DFT results

Formula, Space group, Method, Result
NiClF2, R-3m, r2SCAN+U+rVV10, Ni–F nearest-neighbor distance 2.00 Å; Cl–Cl nearest-neighbor distance 2.98 Å
SrMnSnBr6, P-31c, r2SCAN+U+rVV10, Mn–Br nearest-neighbor distance 2.70 Å; Sn–Br nearest-neighbor distance 2.98 Å; Sr–Br nearest-neighbor distance 3.02 Å
Ag₄Mg₆Y, P6̄m2, DFT (r2SCAN), Mg–Ag nearest-neighbor distance 2.72 Å; Y–Mg nearest-neighbor distance 3.45 Å
CuHf₂LaN₄, Cmcm, DFT (r2SCAN), Cu–N nearest-neighbor distance 1.96 Å; Hf–N nearest-neighbor distance 2.12 Å; La–N nearest-neighbor distance 2.42 Å